DFT results

| crystal | space group | system | functional | result |
|---|---|---|---|---|
| Fe₂TiSi | Fm3̄m | temperature: 300, doping: 20 | a constant relaxation time in r2SCAN | Seebeck coefficient with 10²⁰ electrons per cm³ at 300 K from the bands alone -370 μV/K; Seebeck coefficient with 10²⁰ holes per cm³ at 300 K from the bands alone 145 μV/K |
| Ta₃MnFe₈ | R3m | - | r²SCAN | volume 13.2 Å³/atom |